Calculated properties

Within transition-state theory on rev-vdW-DF2//r²SCAN+rVV10, (dimethylamino)dimethyl(octyl)silane adsorbed on bare (111) face of copper (in-plane cell area 1.48 nm², pressure of the gas 10 Pa) (remark: this method missed its lab check on desorption; crowded by its periodic images) is found to have a log10 of the equilibrium fractional coverage by the intact molecule, ignoring reactions (250 °C) of -3.4.

additional H adatom on Mo(110) already carrying 9.1 H atoms/nm² (surface cell area 1.75 nm²) was studied in r²SCAN+rVV10//rev-vdW-DF2 (remark: the same calculation in rev-vdW-DF2 missed its lab check on clean surfaces; the clean surface's cell may differ in width), where its change in adsorption energy from the clean surface (positive if weaker) equals -0.06 eV.